DFT results

At the scalar-relativistic r2SCAN level, a two-atom system of uncharged V and Sr in free space (collision: head-on, energy: CM frame, electronic state: lowest found) (remark: not checked against measurements; r2SCAN's free V atom has a configuration that isn't the lowest in CCSD(T)) shows a distance of closest approach r_0 at E = 1 eV of 2.031 angstrom, a distance of closest approach r_0 at E = 3 eV of 1.841 angstrom, a distance of closest approach r_0 at E = 10 eV of 1.586 angstrom, a distance of closest approach r_0 at E = 30 eV of 1.330 angstrom, a distance of closest approach r_0 at E = 100 eV of 1.048 angstrom and a distance of closest approach r_0 at E = 300 eV of 0.810 angstrom.
According to HSE06-D3(BJ)//r2SCAN+rVV10, an inhibitor layer of aniline (bound by aniline + OH* → C6H6N* + H2O) on amorphous InGaZnO4 surface bearing 6.9 OH groups per nm² (slab cell with a surface area of 1.16 nm²) (remark: r2SCAN+rVV10 missed its lab check on layers' densities and losses; one patch of a glass that a learned potential made; sensitive to the site; the slab has a lower form) has a reaction energy per added molecule from 0 to 0.9 per nm² of -0.46 eV, a reaction energy per added molecule from 0.9 to 1.7 per nm² of -0.27 eV, a reaction energy per added molecule from 1.7 to 2.6 per nm² of -0.27 eV, a reaction energy per added molecule from 2.6 to 3.4 per nm² of -0.10 eV, a reaction energy per added molecule from 3.4 to 4.3 per nm² of 0.17 eV and a reaction energy per added molecule from 4.3 to 5.2 per nm² of 0.64 eV.
At the optB88-vdW//rev-vdW-DF2 level, the reaction Al(acac)(CH3)2* → Al(CH3)2* + acac* on Mo(111) (acac: acetylacetonate) (remark: the same calculation in rev-vdW-DF2 missed its lab check; the barrier may be far too high, as the path may not begin at the reactant's lowest pose) shows an energy barrier for the surface reaction from the adsorbed initial state of 0.48 eV and an energy of the activated complex relative to the reactant in the gas phase of -2.48 eV.
According to r2SCAN+rVV10, the TiN/Al0.67Sc0.33N/TiN stack in short circuit ((0001)-oriented wurtzite film, Ti-terminated (111) electrodes) (8 cation planes thick, ordered alloy with zigzag chains of the rarer cation, rock-salt TiN strained to fit the film, abrupt single-domain model, with 1 N added for each outermost cation at its top interface, polarized toward the top interface, planes counted from the interface that the polarization points away from) (remark: not checked against measurements; the electrode is strained by up to 5.6%) has a layer-resolved density of states at E_F for cation layer 7 of 0.0054 per eV per cation and a layer-resolved density of states at E_F for cation layer 8 of 0.010 per eV per cation.
According to transition-state theory on rev-vdW-DF2//r2SCAN+rVV10 (no better than guessing on published processes), the initial uptake of HfI4 after the inhibitor pyridine (100 Pa; a layer with a one-molecule gap in each cell wherever it stays) on bare Cu(111) versus amorphous SiO2 with 4.1 OH per nm² (precursor at 10 Pa) (remark: this method missed its lab check on sticking probabilities; first steps on ideal surfaces, not a film's selectivity; one patch of a glass that a learned potential made; the reference surface relaxed to a lower form; the slab has a lower form; this approach missed its lab check on selectivity; uptake on Cu(111) may be too low) has a decadic logarithm of the uptake rate ratio r(Cu(111))/r(SiO2) at 150 °C of 0.0, a decadic logarithm of the uptake rate ratio r(Cu(111))/r(SiO2) at 250 °C of 0.0 and a decadic logarithm of the uptake rate ratio r(Cu(111))/r(SiO2) at 350 °C of -0.8.
At the rev-vdW-DF2 level, an ordered monolayer of the sulfonic acid C4H10O3S (R-SO3H → RSO3* + H*, R = butyl, H* on a surface anion) on unmodified HfO2(001) in the monoclinic phase (molecular coverage 3.79 nm⁻², 1 per periodic cell) shows a number of gauche dihedrals in the tail chains of 0 per cell, an average number of bonds to the surface of 3 per molecule and an average O–Hf bond length (molecule–surface) of 2.36 angstrom.
At the PBEsol level, Ru_5 cluster on the clean RuAl(110) surface (best structure from the search, no reaction with the substrate) (remark: the same calculation in r2SCAN+rVV10 missed its lab check) shows a −E_form per atom of the adsorbed cluster, relative to isolated adatoms (positive = stable) of 0.46 eV, a dissociation energy for loss of one atom as an isolated adatom of 0.52 eV, an E/atom above the bulk metal of 1.18 eV, a cluster binding energy per atom with respect to atoms in vacuum (> 0 if bound) of 6.58 eV and a fragmentation energy into adsorbed clusters of 3 and 2 atoms of 1.22 eV.
At the r2SCAN+rVV10 level, polar orthorhombic (Pca21) HfO2 with Y on 12.5% of the cation sites and F on 6.25% of the anion sites (stress-free, one quasi-random Hf28Y4O60F4 cell, uniform polarization reversal through the tetragonal structure) (remark: not checked against measurements) shows a transition-state energy for polarization switching, relative to the initial polar state of 84.2 meV per formula unit, an E_reversed − E_initial (dopants fixed in place) of 27.7 meV per formula unit and a spontaneous polarization P_s (half the switched charge along c) of 47.9 μC/cm2.
According to CCSD(T)//ωB97X-D3(BJ), gaseous SnCl2I (name: dichloroiodotin) (remark: not checked against measurements; probably a little low, as the bonds to iodine come out too short) has a vertical electron affinity (VEA) of 3.29 eV and an anion VDE of 4.37 eV.
According to rev-vdW-DF2, adsorbed Al(C2H5)2Cl on Al-terminated θ-CuAl2(001) has a zero-point energy change on adsorption (ΔZPE) of 0 eV, a net Bader charge of the adsorbate of -0.47 e, a ΔΦ (after minus before adsorption) at one adsorbate per 1.46 nm² of 0.05 eV and a highest harmonic vibrational frequency of the adsorbate of 2988 cm^-1.
At the RPBE//rev-vdW-DF2 level, loss of one H from AlH3(N(CH3)3)* to form AlH2(N(CH3)3)* and H* on rhodium (111) (remark: it probably has a faster way to split) shows an energy barrier for the surface reaction from the adsorbed initial state of 0.06 eV and an energy of the activated complex relative to the reactant in the gas phase of -2.78 eV.
At the rev-vdW-DF2 level, S in place of one Al atom 5.4 Å below the Al-terminated Al3Ti(110) surface (remark: not fully relaxed) shows a perpendicular height of sulfur measured from the outermost atoms of the clean surface of -5.35 angstrom, an off-center displacement of S of 0.00 angstrom, a r(S–nearest Al) of 2.73 angstrom, a r(S–nearest Ti) of 2.75 angstrom, a Bader charge on S of -1.41 e and a largest atomic displacement in the host lattice of 0.14 angstrom.
According to ωB97M-V/SMD//B3LYP-D4 with no outer waters, [CrO2F3(OH)]2− in water (distorted octahedral coordination, spin singlet) has a lowest Cr–F bond order (Wiberg) of 0.27, a WBI_max(Cr–F) of 0.45, a lowest Cr–oxo Wiberg bond index of 1.81, a WBI_max(Cr=O) of 1.85 and a chromium–hydroxo Wiberg bond order (WBO) of 0.69.
According to r2SCAN-D4//PBE0-D3(BJ), the gas-phase reaction [InBr]2 → 2 InBr has a ΔH_298K of dissociation of 86.7 kJ mol⁻¹.
At the r2SCAN-D4//ωB97X-D3(BJ) level, the gas-phase DEA channel TeH(CH=CH2) + e⁻ → TeH⁻ + C2H3 (remark: not checked against measurements) shows a thermochemical threshold at 0 K of 0.42 eV.
According to one-shot HSE06 on r2SCAN+rVV10 orbitals and geometries, a freestanding (0001)-oriented film of wurtzite GaN (P63mc, 2 cation layers thick) (2×2 in-plane cell, positive termination decorated with F⁻ and negative termination with H⁺, 3 of each per 35 Å²) (remark: this method missed its lab check; sensitive to the arrangement of H; the k-mesh can miss a band edge) has an ionisation energy I from bulk E_v at the surface with positive bound charge of 7.88 eV and an ionisation energy from the bulk band edge (polarisation's negative face) of 4.95 eV.
At the HISS level, a Si dangling bond (backed by two Si and one O) near the interface of Al-doped HfO2/SiO2 on Si(001) (0.5 Å into the Si from interface 4, the lower (001) face of Si against SiO2) (remark: one site in one model; shallow levels aren't counted) shows a charge state of lowest formation energy with E_F at the silicon valence band edge of 1 e and a stable charge q with the Fermi energy at the bottom of the Si conduction band of 0.00 e.
According to ωB97M-V/C-PCM//B3LYP-D4, the Si-Si bond-breaking attack of OH⁻(aq) on the SiH2F-SiH3 cluster model of silicon (3 additional explicit H₂O, etchant at 1 mol L⁻¹, associative reaction path) (remark: this method missed its lab check) has a Gibbs free energy of the reactant complex relative to the separated reactants at 25 °C of 38.5 kJ mol⁻¹, a free-energy difference at 25 °C (first intermediate, an adduct, minus separated reactants) of -25.9 kJ mol⁻¹, a G(TS2) − G(separated reactants) for the Si–Si bond-breaking step at 25 °C of -11.3 kJ mol⁻¹, a second-intermediate free energy referenced to the free reactants (bond broken, entering group bonded to the centre, 25 °C) of -17.2 kJ mol⁻¹ and a ΔG of the product complex vs. separated reactants (25 °C) of -126.4 kJ mol⁻¹.
At the r2SCAN-D4//ωB97X-D3(BJ) level, the appearance of Br⁺ from gaseous NFBr under electron impact (co-products: NF + 2 e⁻) (remark: not checked against measurements) shows a thermochemical threshold at 0 K of 13.43 eV.
At the RPBE//PBE0-D3(BJ) level, the gas-phase reaction SiCl2I2 → SiCl2I + I shows a ΔH_r(T = 298 K) of 241.0 kJ mol⁻¹.
According to B2GP-PLYP-D3(BJ)//ωB97X-D3(BJ), the gas-phase dissociation B(CH2tBu)Cl2 → BCl2 + CH2tBu (remark: not checked against measurements) has a D_0 of 4.33 eV.
At the rev-vdW-DF2//r2SCAN+rVV10 level, the reaction MoOF4 → MoOF3* + F* at a full inhibitor layer of acetic acid (bound by AcOH → C2H3O2* + ½ H2; 7.4 per nm²) on W(110) (clean surface) (slab cell with a surface area of 1.48 nm²) (remark: not checked against measurements; an unconfirmed saddle; its electronic state is in doubt; the inhibitors move aside, over an unknown barrier; the top may be a constrained point on the way into the layer) shows a transition-state energy relative to the separated reactants of 1.17 eV and a transition-state energy difference between the inhibited and uninhibited surfaces (inhibited − uninhibited, each at its best site) of 4.67 eV.
According to r2SCAN, an In atom (bonded to 6 O; 3.35 Å from the defect) at an O vacancy (charge +2; the missing O was bonded to 1 In, 1 Ga and 2 Zn; nearest metals Zn at 2.0 Å, Zn at 2.3 Å, In at 2.6 Å, Ga at 2.9 Å and Ga at 3.2 Å) in amorphous In-Ga-Zn oxide (In:Ga:Zn = 5:1:3) (remark: not checked against measurements; a learned potential made the glass; includes a lasting rearrangement of the glass; without the cell's charged background, about 0.2 eV higher per unit of positive charge; with the core hole its sign may differ) has an initial-state In 1s core-level binding energy shift relative to the In average in the defect-free film of -0.18 eV and an initial-state indium 1s core-electron binding energy minus that of the same atom without the defect of 0.13 eV.
According to optB88-vdW//rev-vdW-DF2, P-covered Ru(0001) surface (atomic P adlayer) (lateral cell area: 1.02 nm²) has an adsorbate formation energy averaged over the layer, 13.8 nm⁻², with chemical potentials set by PH3(g) and H2(g) of -1.33 eV and an adsorbate formation energy averaged over the layer, 15.7 nm⁻², with chemical potentials set by PH3(g) and H2(g) of -1.09 eV.